Crystal & Space group & Case & Method & Remark & Result \\
\hline
gas-phase dissociative electron attachment e⁻ + AlCl2(StBu) → AlCl2⁻ + StBu & - & - & r2SCAN-D4//ωB97X-D3(BJ) & not checked against measurements & thermochemical threshold E$_{th}$(0 K) 1.59 eV \\
clean Cu(111) & - & reaction SiH3(nBu) → C4H11Si* + H* (by C-H scission; SiH3(nBu) = butylsilane), at a gas pressure of 10 Pa, in a 0.88 nm² simulation cell & transition-state theory on rev-vdW-DF2//r2SCAN+rVV10 & this method missed its lab check on sticking probabilities; assumes that the H is carried off; with estimated vibrations & log10 of net reaction events per site per second at 150 °C, disregarding competing reactions -8.4; log10 of net reaction events per site per second at 250 °C, disregarding competing reactions -7.0; log10 of net reaction events per site per second at 350 °C, disregarding competing reactions -6.1; log10 of net reaction events per site per second at 450 °C, disregarding competing reactions -5.3 \\
the reaction SiCl(CH3)2* → Si(CH3)2* + Cl* on Ru(0001) & - & - & r2SCAN+rVV10//rev-vdW-DF2 & the same calculation in rev-vdW-DF2 missed its lab check & activation energy from the adsorbed reactant 0.00 eV \\
amorphous SiO$_2$ with a surface fluorine density of 4.1 nm⁻² & - & O atom (in C3H6O; bonded to C, and to Si of the surface) of reacted acetone (inserted into a surface Si-O bond), coverage 0.69 × 10¹⁴ cm⁻² & HSE06 ΔSCF on r2SCAN+rVV10 geometries & its lab check passed, but had no case like this; one small patch, and a learned potential made the glass; the surface is metastable, as it has a lower form; other products may be lower & E$_B$(O 1s) (adsorbate-free surface E$_{vac}$ = 0, calibrated to one experimental line) 538.25 eV; E$_B$(O 1s) − E$_B$(substrate O 1s) -0.55 eV \\
gas-phase reaction WCl4 → WCl3 + Cl & - & - & ωB97M(2)//PBE0-D3(BJ) & - & heat of reaction, ΔH, at 298 K 368.0 kJ/mol \\
reaction Ni(CH2CHCH2)(Cp)* + O* → Ni(CH2CHCH)(Cp)* + OH* on Ni(111) & - & - & r2SCAN+rVV10//rev-vdW-DF2 & this method puts whole depositions too far uphill & Δ$_r$E for separately adsorbed species -1.82 eV \\
amorphous InGaZnO4 of low density (5.24 g/cm³) & - & In atom (neighbours O at 2.08, 2.08, 2.23, 2.40 and 2.47 Å; nearest metal Zn at 2.98 Å; 3.77 Å from the defect) at an O vacancy holding one H (charge 0; as H on metal; the missing O was bonded to 2 Ga and 1 Zn; nearest metals Ga at 1.7 Å, Ga at 1.8 Å, Zn at 3.1 Å, Zn at 3.4 Å and In at 3.8 Å) & LAK on r2SCAN geometries & not checked against measurements; a learned potential made the glass; the isotropic part lacks core polarization; this form is never the stable one in HSE06 & ¹¹⁵In Fermi contact hyperfine coupling 811 MHz; smallest-magnitude eigenvalue of the In-115 hyperfine matrix 767 MHz; A$_{mid}$(¹¹⁵In) (hyperfine principal value of intermediate magnitude) 774 MHz; ¹¹⁵In hyperfine interaction along the principal axis of strongest coupling 891 MHz \\
anatase titanium(IV) oxide & I4$_1$/amd & C substitutional on Ti & DD-RSH-CAM & this charge state isn't settled & nearest-neighbour C–O distance, charge state +4 1.26 Å; Δr(C) from the lattice site, q = +4 1.21 Å; nearest-neighbour C–O distance, charge state +3 1.25 Å; Δr(C) from the lattice site, q = +3 1.19 Å; nearest-neighbour C–O distance, charge state 0 1.26 Å; Δr(C) from the lattice site, q = 0 1.19 Å \\
bilayer HfSe$_2$ in antiparallel alignment as it slides from the AbC AcB to the AbC BaC configuration & - & under a normal load of 1 GPa, stacking sequence read from the bottom, uppercase = anion & rev-vdW-DF2 & not checked against measurements & fixed lattice constant (a = a$_{monolayer}$) 3.734 Å; change in the potential step ΔV = V(vacuum above) − V(vacuum below) -183.5 mV; switchable 2D polarization (half the absolute change in out-of-plane dipole moment per unit area) 0.812 pC/m; second-order 2D elastic constant C$_{11}$ of a single sheet 72.4 N/m; second-order 2D elastic constant C$_{12}$ of a single sheet 13.2 N/m \\
AlMe2Cl adsorbed on AlN(10-10), with one F on each top Al and one H on each top N & - & molecularly adsorbed at 1.08 per nm² & HSE06-D3//r2SCAN+rVV10 & not checked against measurements; counts from the monomer, though the vapour can be largely dimers & adsorption energy, negative when adsorption is favourable -1.23 eV \\
the reaction ZrCl2* + H* → ZrCl* + HCl* on Si-terminated ZrSi2(021) (axes c < a < b) & - & - & optB88-vdW//rev-vdW-DF2 & this method puts whole depositions too far uphill & Δ$_r$E for separately adsorbed species 2.07 eV \\
the gas-phase ion-pair formation e⁻ + ZnMe(CH2tBu) → ZnMe⁻ + CH2tBu⁺ (rearranged) + e⁻ & - & - & r2SCAN-D4//ωB97X-D3(BJ) & not checked against measurements & thermochemical threshold E$_{th}$(0 K) 8.54 eV \\
unsupported ($\bar{1}$11) nanosheet comprising 6 cationic layers of m-Hf$_{0.5}$Zr$_{0.5}$O$_2$ (P21/c) & - & Hf and Zr in alternate planes, bare, doped with 1 Ti for Hf per 44 Å² cell, dopants in the second cation layer & one-shot HSE06 on r2SCAN+rVV10 orbitals and geometries & the same calculation in r2SCAN+rVV10 missed its lab check & titanium segregation energy E$_{seg}$ (zero at mid-film, negative = more stable) 0.015 eV per Ti \\
MoOF$_4$ adsorbate on Mo(321) & - & - & detailed balance with unit sticking on optB88-vdW//rev-vdW-DF2 & the same calculation in rev-vdW-DF2 missed its lab check on binding energies; some starts fell apart, so it may be short-lived & log10 of the thermal desorption rate constant k$_{des}$ in s⁻¹ at 200 °C -29.3; log10 of the thermal desorption rate constant k$_{des}$ in s⁻¹ at 300 °C -21.1; log10 of the thermal desorption rate constant k$_{des}$ in s⁻¹ at 400 °C -15.5 \\
chlorine-covered silicon (111) surface & - & reaction SiCl2(g) + Cl* → SiCl3* (insertion in a surface bond) at a surface Si atom, surface supercell of 1.15 nm² & rev-vdW-DF2//r2SCAN+rVV10 & not checked against measurements & reactant adsorption energy (negative if bound) -0.26 eV; energy change on going from the separated reactants to the product -0.62 eV \\
the gas-phase dissociative ionization e⁻ + GeF(NH2)3 → GeF(NH2)2 + NH2⁺ + 2 e⁻ & - & - & ωB97M-V//ωB97X-D3(BJ) & not checked against measurements & thermochemical threshold E$_{th}$(0 K) 14.90 eV \\
gas-phase ion-pair formation e⁻ + HfEt → Hf⁺ + C2H5⁻ + e⁻ & - & - & ωB97M-V//ωB97X-D3(BJ) & not checked against measurements; spin-contaminated; an atom's spin-orbit lowering may be too small & thermochemical threshold E$_{th}$(0 K) 9.41 eV \\
m-hafnium(IV) oxide & - & Ti substitutional on Hf, charge +1, spin 1/2, about C1 symmetry, nucleus: Ti with 7 O at 1.88 to 2.24 Å, part of the defect, 2.07 Å from the atom with the most spin & HSE06 hybrid DFT & transition-metal guests' couplings missed their lab check; the orbital term is left out, and may be large & axial component of the ⁴⁷Ti hyperfine tensor, (A∥ − a$_{iso}$)/2 -0.27 MHz \\
GaAs (F-43m) at 6.25% Se occupancy of the As site (1.4×10²¹ Se atoms per cm³) & - & regularly spaced neutral dopants, constrained to the pristine r2SCAN cell & r2SCAN meta-GGA & not checked against measurements & spin-orbit correction to the Fermi energy measured from the conduction band minimum of the undoped host with rigid bands at the same electron density -0.001 eV \\
Si dangling bond (backed by two Ge and one Si) with added NH2 near the interface of HfO2/SiO2 on Si0.75Ge0.25(001) strained to Si & - & 0.6 Å into the Si$_{0.75}$Ge$_{0.25}$ from interface 4, lower (001) face of Si$_{0.75}$Ge$_{0.25}$ against SiO$_2$ & HISS & one site in one model; shallow levels aren't counted; a lower structure may be missing; the passivant also bonds to other atoms & equilibrium defect charge state across the full band gap of Si$_{0.75}$Ge$_{0.25}$ 0.00 e \\
fluorinated (111) facet of bixbyite Y$_2$O$_3$ carrying 3.1 F per square nanometre & - & reaction Y* + 3 F* + 2 Sn(acac)2(g) → Y vacancy + YF(acac)2(g) + 2 SnF(acac)(g) at a top Y atom (originally bonded to 3 O and 3 F), cell area 1.94 nm² & ωB97M-V//r2SCAN+rVV10 & r2SCAN+rVV10 missed its lab check on which materials etch & energy of the overall reaction per atom removed 7.36 eV \\
Rh(acac)(CO)2 adsorbed on Al/Rh-terminated RhAl(110) & - & acac: acetylacetonate & detailed balance with unit sticking on rev-vdW-DF2 & this method missed its lab check on binding energies & log10 of the thermal desorption rate constant k$_{des}$ in s⁻¹ at 200 °C -9.3; log10 of the thermal desorption rate constant k$_{des}$ in s⁻¹ at 300 °C -4.2; log10 of the thermal desorption rate constant k$_{des}$ in s⁻¹ at 400 °C -0.6 \\
non-crystalline In–Ga–Zn oxide with [In]:[Ga]:[Zn] = 1:2:1 & - & O atom (neighbours Ga at 1.83 Å (which has 4 O), In at 2.10 Å (6 O), In at 2.14 Å (5 O)), melt-quench model no. 4, without defects, 1 eV smearing, energy calibration from the experimental ZnO peak position & r2SCAN with half a core hole & not checked against measurements; a learned potential made the glass & maximum cross-section σ$_{max}$ of the 1st of 3 O K-edge absorption peaks 1.07 Mb; cross section at the 2nd of 3 maxima in the O K-edge NEXAFS 0.86 Mb; maximum cross-section of the 3rd of 3 peaks in the O K-edge absorption spectrum 0.49 Mb \\
Ge DB with Ge_2O backbonding near the Al$_2$O$_3$/Ge(001) interface & - & 0.3 Å into the Ge from interface 2, the lower (001) face of Ge against Al2O3, total charge 0, reaction: Ge• + H2 → Ge-H + H & r2SCAN+rVV10 & one path at one site in one model; the released atom ends up bonded, not free; an end point may not be fully relaxed; not checked against measurements & ΔE$_{FS}$ vs. DB⁰ + H$_2$(g) 0.50 eV; asymptotic reaction energy (separated reactants to separated products) 1.72 eV \\